First-principles data

Crystal; System; Method; Remark; Result
formation of N₂* and O* from N₂O* on the Ru(0001) slab with Cp preadsorbed at a surface density of 1.9 nm⁻²; periodic surface cell of 1.59 square nanometres; rev-vdW-DF2; this method missed its lab check on clean surfaces' barriers; "barrier height from the adsorbed reactant to the transition state 0.13 eV; activation barrier for the back reaction starting from separately adsorbed products 2.76 eV; TS energy vs. gas-phase reactant -1.37 eV"
N₂O* → NO* + N* on Rh(111) precovered with 3.0 PF₃/nm²; periodic surface cell of 1.01 square nanometres; RPBE//rev-vdW-DF2; the saddle is mainly another motion than the bond's breaking; "barrier height from the adsorbed reactant to the transition state 0.44 eV; activation barrier for the back reaction starting from separately adsorbed products 1.76 eV; TS energy vs. gas-phase reactant 0.42 eV; TS energy shift, covered minus clean surface, gas-referenced -0.17 eV"
MoOF₄* → MoOF₃* + F* on Mo(110) precovered with 10.7 CO/nm²; periodic surface cell of 1.12 square nanometres; RPBE//rev-vdW-DF2; "a ligand has nearly left the adsorbed molecule; the reactant is unbound in this method, so this means little"; barrier height from the adsorbed reactant to the transition state 0.39 eV
the reaction Ir(CH2CHCH2)3* → Ir(CH2CHCH2)2(CH2CCH2)* + H* on Ir(211) precovered with 7.7 NH per nm²; 1.82 nm² cell; rev-vdW-DF2; this method missed its lab check on clean surfaces' barriers; "barrier height from the adsorbed reactant to the transition state 0.76 eV; TS energy vs. gas-phase reactant -1.10 eV; TS energy shift, covered minus clean surface, gas-referenced 3.19 eV"